First-principles data

Crystal  Space group  System  Functional  Remark  Result
CoAl<sub>2</sub>Se<sub>4</sub>  P-42m  -  r2SCAN+rVV10  -  largest atomic magnetic moment 2.21 Bohr magnetons; μ_0M_s 0.00 T; E(lowest non-FM order) − E(FM) -21 meV per magnetic atom
Mo<sub>3</sub>CrRh<sub>11</sub>Pt  Amm2  -  r2SCAN  -  average volume per atom 14 A^3/atom
Y<sub>4</sub>B<sub>3</sub>  Pmma  -  PET-OMat, harmonic, on a structure that the potential relaxed and DFT didn't  -  MLIP-predicted lowest ω<sub>opt</sub>(Γ) (< 0 if imaginary) 14 cm⁻¹; MLIP highest zone-center phonon frequency without the non-analytical correction 700 cm⁻¹; minimum phonon frequency over cell-doubling q-points with a machine-learned interatomic potential (negative values denote imaginary frequencies) 6 cm⁻¹; most negative phonon frequency (MLIP, 0 if no imaginary modes) 0 cm⁻¹; maximum phonon frequency (machine-learning potential) 700 cm⁻¹; average phonon frequency from a machine-learning interatomic potential 290 cm⁻¹
zinc-blende LiBr  -  -  derived from the RPA on a second structure type (on r2SCAN's orbitals)  -  absolute value of the energy difference with respect to the NaCl-type structure in the random-phase approximation 3 meV/atom
Fe7Al8  C2/m  -  r2SCAN  the magnetic order is undecided  magnetic moment per atom 0.9 Bohr magnetons per atom
TaCoSi2  Pbam  -  r2SCAN  the magnetic order is undecided  magnetic moment per atom 0.1 Bohr magnetons per atom
Ca<sub>2</sub>SnS<sub>4</sub>  P-1  -  r2SCAN+rVV10  -  magnetic moment per atom 0.0 Bohr magnetons per atom
Lu<sub>2</sub>MnVO<sub>6</sub>  P2<sub>1</sub>/c  -  r2SCAN+U  -  average volume per atom 11 A^3/atom
Zn<sub>3</sub>Be<sub>3</sub>Se<sub>4</sub>S<sub>2</sub>  I-42d  -  r2SCAN  -  K<sub>0</sub> 77 GPa
CaNF  P2/m  -  r2SCAN  -  average volume per atom 15 A^3/atom
Co<sub>2</sub>Ni<sub>4</sub>Si<sub>3</sub>  Amm2  -  r2SCAN  -  K<sub>0</sub> 221 GPa
ZnTi<sub>2</sub>GeS<sub>6</sub>  Pm  -  r2SCAN+rVV10  -  average volume per atom 20 A^3/atom
ZrNbFe<sub>4</sub>Sn<sub>2</sub>  P4/mmm  (113)-oriented surface  r2SCAN+rVV10  -  work function 4.2 eV
Li<sub>8</sub>Ti<sub>5</sub>Mn<sub>3</sub>Co<sub>8</sub>Ge<sub>8</sub>  I-43m  -  r2SCAN  -  largest atomic magnetic moment 3.58 Bohr magnetons; μ_0M_s 0.27 T; unsigned degree of spin polarisation at E<sub>F</sub> 100 %; E(lowest non-FM order) − E(FM) 79 meV per magnetic atom
Mn2AlGe2  P4/nmm  -  r2SCAN  the magnetic order is undecided  magnetic moment per atom 0.1 Bohr magnetons per atom
AgZnAlO<sub>3</sub>  P2<sub>1</sub>  -  r2SCAN  -  density 5.57 g/cm^3; E<sub>hull</sub> (compound itself excluded from the hull) 78 meV/atom; E<sub>coh</sub> per atom 4.66 eV/atom